interstitial oxygen in a monoclinic HfO2(010) stack between TiN(001) electrodes, N = 9.4×10¹³ cm⁻², 2.1 Å from the electrode's outermost plane at interface 1 by LAK (remark: one site in one model; the defect moves or rebonds away from this site; includes another atom's leaving its site; includes a wider rearrangement of the stack; not checked against measurements) => defect formation energy at the electrode Fermi level, referenced to O2 molecules -6.54 eV
N on O's site in a stack of monoclinic HfO2(010) between W(110) electrodes, distance to the outermost electrode plane 1.5 Å, interface 1, neighbours: 1 Hf, 2 W, sheet density 9.4×10¹³ cm⁻² by HSE (remark: one site in one model; the defect moves or rebonds away from this site; includes a wider rearrangement of the stack; not checked against measurements) => formation energy with EF at the electrode Fermi level, relative to N2 and O2 molecules 1.86 eV